First-principles data

- Y3ScO6 (space group R-3), Zn substituting for Sc (site 1 of 2), 1 in 4: HSE06 hybrid DFT (remark: doubtful: it includes the strain energy of another functional's geometry) substitutional energy 8.30 eV
- In3Sn (space group P4/mmm), Pb substituting for Sn, 1 in 8: GGA-PBEsol substitutional energy 0.04 eV
- Ba₃Ga₂Si₂ (space group #12), Al dopant on a Si site, 1 out of 10: r2SCAN meta-GGA substitutional energy 0.73 eV
- chalcopyrite copper gallium sulfide, Rh dopant on a Ga site, 1 out of 8: r2SCAN meta-GGA substitutional energy 2.30 eV